- K₃Sc(BO₃)₂ in P3̄m1: r2SCAN0 (remark: without LO-TO splitting) maximum zone-center phonon frequency (no LO-TO splitting) 1238 cm-1
- Ca₄RhIn in C2/c, (110) face: r2SCAN specific surface energy 0.66 J/m²